First-principles data

According to r²SCAN+rVV10, the reaction [C6H5N]H* + Mo(NtBu)2(NMe2)2 → [C6H5N]Mo(NtBu)2(NMe2)* + HNMe2 (Mo(NtBu)2(NMe2)2 = bis(tert-butylimido)bis(dimethylamido)molybdenum) at a full inhibitor layer of aniline (bound by aniline → C6H6N* + ½ H2; 2.7 per nm²), less one molecule per cell, on clean (110) facet of W (1.48 nm² surface unit cell) has a TS H···N distance, shorter reacting contact of 1.17 angstrom, a TS H···N distance, longer reacting contact of 1.49 angstrom, a TS Mo···N distance, shorter reacting contact of 2.15 angstrom and a TS Mo···N distance, longer reacting contact of 4.27 angstrom. According to r²SCAN+rVV10, the reaction [C9H21NO3Si]H* + Hf(NMe2)4 → [C9H21NO3Si]Hf(NMe2)3* + HNMe2 (Hf(NMe2)4 = tetrakis(dimethylamido)hafnium) at a full inhibitor layer of (3-aminopropyl)triethoxysilane (bound by APTES → SiC9H22NO3* + H*; 1.7 per nm²), less one molecule per cell, on a-Si₃N₄ surface bearing 4.3 NH₂ groups and 4.3 NH groups per nm² (1.16 nm² surface unit cell) (remark: one patch of a glass that a learned potential made; the slab has a lower form) has a TS H···N distance, shorter reacting contact of 1.28 angstrom, a TS H···N distance, longer reacting contact of 1.35 angstrom, a TS Hf···N distance, shorter reacting contact of 2.22 angstrom and a TS Hf···N distance, longer reacting contact of 2.53 angstrom. According to r²SCAN+rVV10, the reaction [C6H5N]H* + Hf(NMe2)4 → [C6H5N]Hf(NMe2)3* + HNMe2 (Hf(NMe2)4 = tetrakis(dimethylamido)hafnium) at a full inhibitor layer of aniline (bound by aniline → C6H6N* + H*; 1.7 per nm²), less one molecule per cell, on bare amorphous HfO2 (1.19 nm² cell) (remark: one patch of a glass that a learned potential made; the reference layer relaxed to a lower form) has a TS H···N distance, shorter reacting contact of 1.26 angstrom, a TS H···N distance, longer reacting contact of 1.37 angstrom, a TS Hf···N distance, shorter reacting contact of 2.30 angstrom and a TS Hf···N distance, longer reacting contact of 2.39 angstrom.